DFT results

| crystal | symmetry | theory | γ_surf [J/m2] |
|---|---|---|---|
| (130) Zr13Lu6N20 surface | I4/m | r2SCAN | 1.6 |